Calculated properties

AlB2-type ScZn2, (11-20) facet, d_slab = 6.4 Å; r2SCAN; surface energy: 1.65 J/m²
rhombohedral LaZnSbS (R-3m), Ca substituting for La (CaLa), 1 in every 8 substituted; r2SCAN+SOC (remark: doubtful: it includes the strain energy of another functional's geometry); substitution energy: 1.35 eV
trigonal CrMo3C2N2 (P3m1), neutral N on the C site (NC) (next to 6 Mo), pure-element reservoirs, 32-atom supercell; PET-MAD-S 1.6 (machine-learned potential); formation energy: -0.96 eV
orthorhombic Pb6Te3SeS2 (Pmmm); GAM; volume: 34.4 Å³ per atom
Y5CS5 (P-1), neutral Y vacancy (site 3 of 3), 33-atom cell, from the pure elements; PBEsol; formation energy: 4.74 eV
monoclinic Ni5PdC2 (C2); r2SCAN; formation energy: 0.10 eV per atom
hexagonal TaZn3 (P63/mmc), (0001) facet, d_slab = 20.0 Å; optB86b-vdW (remark: doubtful); density of states within about 0.2 eV of the Fermi level: 0.543 states/eV per atom
Zr2TiN2 (C2/m); LDA (remark: doubtful: it includes the strain energy of another functional's geometry); formation energy: -1.81 eV per atom
triclinic NbSe2Cl2 (P-1), isolated sheet, thickness of 2 layers; rev-vdW-DF2; calculated smallest direct gap: 1.118 eV
Ir4Al2InSn3 (Pm); HISS; calculated band gap: 0.00 eV
orthorhombic MgAg2TeSe4 (Imma), (110) facet, d_slab = 5.6 Å; HSE06; calculated band gap: 0.92 eV
tetragonal Hf2Ni9As (P4/mmm), P substituting for As (PAs), 1 in every 4 substituted; r2SCAN; substitution energy: -0.34 eV
Y2RuNi3P4 (P-4m2), Sb substituting for P (site 2 of 3), 1 in 16; HSE06; density of states within about 0.4 eV of the Fermi level: 0.305 states/eV per atom
orthorhombic Ga3NAsSb (Imm2), (100) facet, d_slab = 3.7 Å; r2SCAN; surface energy: 0.39 J/m²
tetragonal MgAg2SnSe4 (I-4), Hg substituting for Ag (HgAg) (site 2 of 2), 1 in every 8 substituted; LDA (remark: doubtful: it includes the strain energy of another functional's geometry); substitution energy: 0.35 eV
Sc2ZnAl3 (R-3m); PBEsol; density of states within about 0.4 eV of the Fermi level: 0.682 states/eV per atom